Calculated properties

compound & space group & observed & method & result \\
\hline
triclinic C$_{13}$H$_{14}$FIN$_2$ & P$\bar{1}$, No. 2 & - & r²SCAN+rVV10 shifted to the HSE06 gap & n(0) 1.80; optical dielectric constant 3.23; optical constant n at 589 nm 1.85; birefringence in the long-wavelength limit 0.379; optical anisotropy Δn (589 nm) 0.431; Abbe coefficient 22 \\
rhombohedral PtSn$_3$S$_8$ & R$\bar{3}$m, No. 166 & - & r²SCAN+rVV10 shifted to the HSE06 gap & n(0) 2.74; optical dielectric constant 7.52; optical constant n at 589 nm 3.01; birefringence in the long-wavelength limit 0.254; optical anisotropy Δn (589 nm) 0.351; direct optical absorption onset E$_{onset}$ at 1 μm⁻¹ 2.38 eV \\
monoclinic K$_3$USn$_2$S$_6$ & C2/m, No. 12 & - & r²SCAN+rVV10 shifted to the HSE06 gap & n(0) 2.57; optical dielectric constant 6.61; optical constant n at 589 nm 2.97; birefringence in the long-wavelength limit 0.398; optical anisotropy Δn (589 nm) 0.760; direct optical absorption onset E$_{onset}$ at 1 μm⁻¹ 1.91 eV \\
Cs2Pb(SO4)2 & R-3m & - & r²SCAN shifted to the HSE06 gap + SOC & n(0) 1.73; optical dielectric constant 3.01; optical constant n at 589 nm 1.76; birefringence in the long-wavelength limit 0.003; optical anisotropy Δn (589 nm) 0.004; Abbe coefficient 45 \\
orthorhombic Ba$_3$CaS$_4$ & Cmmm, No. 65 & - & r²SCAN+rVV10 shifted to the HSE06 gap & n(0) 2.12; optical dielectric constant 4.49; optical constant n at 589 nm 2.22; birefringence in the long-wavelength limit 0.003; optical anisotropy Δn (589 nm) 0.005; Abbe coefficient 14 \\
hexagonal ZnTe & P6$_4$22, No. 181 & ZnTe (F-43m): refractive index 2.71 (at 2060 nm, 298 K); ZnTe (sphalerite, F-43m): electronic permittivity 7.28 & r²SCAN+rVV10 shifted to the HSE06 gap & n(0) 3.19; optical dielectric constant 10.2; optical constant n at 589 nm 3.68; birefringence in the long-wavelength limit 0.310; optical anisotropy Δn (589 nm) 0.360; direct optical absorption onset E$_{onset}$ at 1 μm⁻¹ 1.68 eV \\
triclinic C$_{10}$H$_8$N$_4$I$_4$ & P$\bar{1}$, No. 2 & - & r²SCAN+rVV10 shifted to the HSE06 gap & n(0) 2.18; optical dielectric constant 4.76; optical constant n at 589 nm 2.50; birefringence in the long-wavelength limit 1.086; optical anisotropy Δn (589 nm) 1.627; direct optical absorption onset E$_{onset}$ at 1 μm⁻¹ 1.99 eV \\
monoclinic Na$_2$H$_2$P$_2$O$_7$·6H$_2$O & C2/c, No. 15 & Na2H2P2O7(H2O)6 (monoclinic): refractive index 1.4645 (single listed value) & r²SCAN+rVV10 shifted to the HSE06 gap & n(0) 1.48; optical dielectric constant 2.20; optical constant n at 589 nm 1.49; birefringence in the long-wavelength limit 0.015; optical anisotropy Δn (589 nm) 0.015; Abbe coefficient 87 \\
rhombohedral Rb$_3$AuSe$_2$ & R$\bar{3}$c, No. 167 & - & r²SCAN+rVV10 shifted to the HSE06 gap & n(0) 1.95; optical dielectric constant 3.82; optical constant n at 589 nm 2.05; birefringence in the long-wavelength limit 0.329; optical anisotropy Δn (589 nm) 0.402; Abbe coefficient 13 \\
trigonal GeSiO$_4$ & P3$_1$21, No. 152 & - & r²SCAN shifted to the HSE06 gap & n(0) 1.59; optical dielectric constant 2.54; optical constant n at 589 nm 1.61; birefringence in the long-wavelength limit 0.009; optical anisotropy Δn (589 nm) 0.010; Abbe coefficient 71 \\
rhombohedral K$_2$Ni$_3$PdF$_{12}$ & R$\bar{3}$m, No. 166 & - & r²SCAN+U shifted to the HSE06 gap & n(0) 1.68; optical dielectric constant 2.81; optical constant n at 589 nm 1.87; birefringence in the long-wavelength limit 0.087; optical anisotropy Δn (589 nm) 0.193; direct optical absorption onset E$_{onset}$ at 1 μm⁻¹ 2.06 eV \\
monoclinic Cd$_3$(C$_4$O$_4$)$_2$(OH)$_2$ & C2/m, No. 12 & - & r²SCAN+rVV10 shifted to the HSE06 gap & n(0) 1.90; optical dielectric constant 3.61; optical constant n at 589 nm 1.97; birefringence in the long-wavelength limit 0.442; optical anisotropy Δn (589 nm) 0.509; Abbe coefficient 17 \\
monoclinic CsMgGaBr$_4$ & P2$_1$/m, No. 11 & - & r²SCAN+rVV10 shifted to the HSE06 gap & n(0) 1.88; optical dielectric constant 3.53; optical constant n at 589 nm 1.94; birefringence in the long-wavelength limit 0.066; optical anisotropy Δn (589 nm) 0.089; Abbe coefficient 19 \\
triclinic C$_{30}$H$_{38}$N$_6$O$_2$ & P$\bar{1}$, No. 2 & - & r²SCAN+rVV10 shifted to the HSE06 gap & n(0) 2.12; optical dielectric constant 4.50; birefringence in the long-wavelength limit 1.250; optical anisotropy Δn (589 nm) 1.665; direct optical absorption onset E$_{onset}$ at 1 μm⁻¹ 1.72 eV; calculated absorption onset energy minus bandgap 0.06 eV \\
orthorhombic Mg$_2$SnS$_4$ & Pnma, No. 62 & - & r²SCAN shifted to the HSE06 gap & n(0) 2.28; optical dielectric constant 5.21; optical constant n at 589 nm 2.39; birefringence in the long-wavelength limit 0.152; optical anisotropy Δn (589 nm) 0.181; Abbe coefficient 15 \\
trigonal AcH$_2$At & P$\bar{3}$m1, No. 164 & - & r²SCAN shifted to the HSE06 gap + SOC & n(0) 2.31; optical dielectric constant 5.33; optical constant n at 589 nm 2.45; birefringence in the long-wavelength limit 0.030; optical anisotropy Δn (589 nm) 0.044; direct optical absorption onset E$_{onset}$ at 1 μm⁻¹ 3.08 eV \\
tetragonal RbNa$_2$VS$_4$ & I$\bar{4}$2m, No. 121 & - & r²SCAN+rVV10 shifted to the HSE06 gap & n(0) 2.17; optical dielectric constant 4.72; optical constant n at 589 nm 2.43; birefringence in the long-wavelength limit 0.022; optical anisotropy Δn (589 nm) 0.001; direct optical absorption onset E$_{onset}$ at 1 μm⁻¹ 2.41 eV \\
rhombohedral MgCdBr$_4$ & R$\bar{3}$m, No. 166 & - & r²SCAN+rVV10 shifted to the HSE06 gap & n(0) 1.92; optical dielectric constant 3.68; optical constant n at 589 nm 1.96; birefringence in the long-wavelength limit 0.022; optical anisotropy Δn (589 nm) 0.024; Abbe coefficient 30 \\
monoclinic Sn$_2$ICl$_3$ & C2/m, No. 12 & - & r²SCAN+rVV10 shifted to the HSE06 gap & n(0) 2.19; optical dielectric constant 4.77; optical constant n at 589 nm 2.30; birefringence in the long-wavelength limit 0.176; optical anisotropy Δn (589 nm) 0.216; Abbe coefficient 13 \\
monoclinic CsCrUO$_6$(OH)·H$_2$O & P2$_1$/c, No. 14 & - & r²SCAN shifted to the HSE06 gap & n(0) 1.83; optical dielectric constant 3.36; optical constant n at 589 nm 1.89; birefringence in the long-wavelength limit 0.029; optical anisotropy Δn (589 nm) 0.017; Abbe coefficient 19 \\
trigonal K$_3$IrO$_5$ & P3$_1$21, No. 152 & - & r²SCAN shifted to the HSE06 gap & n(0) 1.99; optical dielectric constant 3.97; optical constant n at 589 nm 2.21; birefringence in the long-wavelength limit 0.042; optical anisotropy Δn (589 nm) 0.113; direct optical absorption onset E$_{onset}$ at 1 μm⁻¹ 2.29 eV \\
trigonal NaTlNiF$_6$ & P$\bar{3}$1c, No. 163 & - & r²SCAN+U shifted to the HSE06 gap & n(0) 1.55; optical dielectric constant 2.41; optical constant n at 589 nm 1.57; birefringence in the long-wavelength limit 0.067; optical anisotropy Δn (589 nm) 0.074; Abbe coefficient 36 \\
monoclinic K$_3$LaPu$_2$S$_6$ & C2/m, No. 12 & - & r²SCAN+rVV10 shifted to the HSE06 gap & n(0) 2.13; optical dielectric constant 4.52; optical constant n at 589 nm 2.23; birefringence in the long-wavelength limit 0.192; optical anisotropy Δn (589 nm) 0.266; direct optical absorption onset E$_{onset}$ at 1 μm⁻¹ 2.69 eV \\
C4H10I3NOPb & P212121 & - & r²SCAN shifted to the HSE06 gap + SOC & n(0) 2.09; optical dielectric constant 4.37; optical constant n at 589 nm 2.23; birefringence in the long-wavelength limit 0.135; optical anisotropy Δn (589 nm) 0.193; Abbe coefficient 8.6 \\
trigonal NaRaPO$_4$ & P3m1, No. 156 & - & r²SCAN shifted to the HSE06 gap & n(0) 1.67; optical dielectric constant 2.77; optical constant n at 589 nm 1.68; birefringence in the long-wavelength limit 0.015; optical anisotropy Δn (589 nm) 0.016; Abbe coefficient 69 \\
K2La2IrO7 & R-3c & - & r²SCAN shifted to the HSE06 gap & n(0) 2.21; optical dielectric constant 4.87; optical constant n at 589 nm 2.48; birefringence in the long-wavelength limit 0.100; optical anisotropy Δn (589 nm) 0.268; direct optical absorption onset E$_{onset}$ at 1 μm⁻¹ 2.29 eV \\
monoclinic Ba$_6$Bi$_2$SbN & P2$_1$/c, No. 14 & - & r²SCAN+rVV10 shifted to the HSE06 gap & n(0) 3.02; optical dielectric constant 9.12; optical constant n at 589 nm 3.73; birefringence in the long-wavelength limit 0.112; optical anisotropy Δn (589 nm) 0.360; direct optical absorption onset E$_{onset}$ at 1 μm⁻¹ 1.23 eV \\
orthorhombic Ba$_2$BN$_2$H & Pnma, No. 62 & - & r²SCAN shifted to the HSE06 gap & n(0) 1.99; optical dielectric constant 3.98; optical constant n at 589 nm 2.07; birefringence in the long-wavelength limit 0.135; optical anisotropy Δn (589 nm) 0.162; Abbe coefficient 17 \\
Sr7Y6SF30 & R-3 & - & r²SCAN shifted to the HSE06 gap & n(0) 1.61; optical dielectric constant 2.58; optical constant n at 589 nm 1.62; birefringence in the long-wavelength limit 0.004; optical anisotropy Δn (589 nm) 0.004; Abbe coefficient 64 \\
trigonal Cs$_2$GdScS$_4$ & P$\bar{3}$m1, No. 164 & - & r²SCAN+rVV10 shifted to the HSE06 gap & n(0) 2.26; optical dielectric constant 5.09; optical constant n at 589 nm 2.38; birefringence in the long-wavelength limit 0.079; optical anisotropy Δn (589 nm) 0.107; Abbe coefficient 12 \\
K3LiPb2O6 & C2/m & - & r²SCAN shifted to the HSE06 gap & n(0) 1.98; optical dielectric constant 3.94; optical constant n at 589 nm 2.07; birefringence in the long-wavelength limit 0.094; optical anisotropy Δn (589 nm) 0.109; Abbe coefficient 14 \\
rhombohedral K$_2$SrBe$_2$Cl$_8$ & R$\bar{3}$m, No. 166 & - & r²SCAN shifted to the HSE06 gap & n(0) 1.66; optical dielectric constant 2.77; optical constant n at 589 nm 1.68; birefringence in the long-wavelength limit 0.013; optical anisotropy Δn (589 nm) 0.013; Abbe coefficient 52 \\